Simulation summary

## K3TiS4 (P-42_1c, #114)
r²SCAN+rVV10 results
crystal density: 2.15 g/cm³
energy relative to competing phases: 160 meV/atom
atomization energy per atom: 3.83 eV/atom
total DOS at the Fermi energy: 0.62 per eV per atom

## WNi4P2 (P4_2/mnm, #136)
r2SCAN results
crystal density: 10.10 g/cm³
energy relative to competing phases: 97 meV/atom
atomization energy per atom: 5.12 eV/atom
total DOS at the Fermi energy: 0.36 per eV per atom

## rock-salt zirconium(IV) carbide
PBEsol results
remark: metallic, and in good metals electrons carry most of the heat
electronic part of the thermal conductivity (WF law, r2SCAN, 300 K): 40.00 W/(m·K)
average sound velocity vm: 5.55 km s⁻¹
longitudinal sound velocity along the fastest direction: 8.61 km s⁻¹
lowest elastic wave velocity along any direction: 4.80 km s⁻¹
polycrystalline acoustic impedance: 55.9 MRayl
amorphous limit of the lattice thermal conductivity at 300 K from the Cahill model: 1.40 W/(m·K)

## FeSbO4 (ferric antimonate) (Cm, #8)
r2SCAN results
net magnetic moment μ: 0.28 Bohr magnetons per atom